Calculated properties

Task: estimate the GGA-PBEsol result for Ti4C3N (space group No. 221).
Answer: density of states within about 0.2 eV of the Fermi energy 0.220 states/eV per atom

Q: What does LDA give for B2 AuCd (+1% biaxial strain in (110), no Poisson relaxation)?
A: The density of states within about 0.2 eV of the Fermi energy is 0.235 states/eV per atom, the average electron speed at the Fermi level is 15.53 10⁵ m/s, the E_strain is 3.057 meV per atom and the avg. in-plane stress (+ = tension) is 3.019 GPa.

Q: What does AM05 give for Cu2ZnSnO4 (space group No. 164) (+2.25% isotropic strain within the (0001) plane)?
A: The density of states within about 0.2 eV of the Fermi energy is 0.586 states/eV per atom and the highest spin moment of any atom is 0.000 μ_B.

Task: estimate the GGA-PBE result for Ti2CS2 (space group No. 139) (remark: doubtful).
Answer: density of states within about 0.2 eV of the Fermi energy 0.250 states/eV per atom

Q: What does LAK give for ScZrRu3Ni3 (space group No. 115) (uniaxially strained by +1.6% along [110])?
A: The density of states within about 0.2 eV of the Fermi energy is 0.872 states/eV per atom.

Task: estimate the GGA-PBEsol result for rock-salt ZrN.
Answer: density of states within about 0.2 eV of the Fermi energy 0.327 states/eV per atom, average electron speed at the Fermi level 10.31 10⁵ m/s, Hill-averaged shear modulus G_H 159.6 GPa, E_Hill 400.0 GPa, C11 589.2 GPa and C12 110.4 GPa
As measured, ZrN (Fm-3m) has a shear modulus of 159 GPa (NaCl type), a Young's modulus of 510 GPa (fcc), a C11 of 471 GPa (rock salt) and a C12 of 88 GPa (rock salt).

Task: estimate the GGA-PBEsol result for a 2D sheet of Hf4S4Te3Se (fixed Ti4S4Te3Se cell).
Answer: density of states within about 0.2 eV of the Fermi energy 0.275 states/eV per atom

Q: What does GGA-PBE give for B2 TiRu?
A: The density of states within about 0.2 eV of the Fermi energy is 0.270 states/eV per atom, the average electron speed at the Fermi level is 6.316 10⁵ m/s, the Drude plasma energy ħω_p averaged over directions is 4.686 eV and the ⟨ρλ⟩ (orientational average) is 15.73 10⁻¹⁶ Ω m².